{"formula": "diamond-cubic germanium", "xc": "r2SCAN", "shear modulus (Hill average) [GPa]": 54.63, "Young's modulus (Hill average) [GPa]": 130.6, "elastic constant C11 [GPa]": 126.4, "elastic constant C12 [GPa]": 44.01, "elastic constant C44 [GPa]": 65.98, "Poisson's ratio (Hill average)": 0.196, "experiment": "shear modulus 54.5 GPa (isotropic aggregate from single-crystal elastic data), Young's modulus 133 GPa (polycrystal, 298 K), C11 126 GPa (diamond structure, 298 K), C12 48.2 GPa (single crystal, 298 K, adiabatic), C44 67.1 GPa (single crystal, 298 K), Poisson's ratio 0.273 (300 K)"}